With DFT (PBEsol), we obtain for phosphorus atoms randomly occupying aluminum lattice sites in NiAl (Pm-3m) (c = 6.1/100 per lattice site, or 12% relative to Al sites only) a shortest distance from P to the nearest P of 3.00 Å, a shortest distance from P to the nearest Al of 2.58 Å, a shortest distance from P to the nearest Ni of 2.20 Å, a shortest distance from Al to the nearest Al of 2.70 Å, a shortest distance from Al to the nearest Ni of 2.37 Å and a shortest distance from Ni to the nearest Ni of 2.50 Å.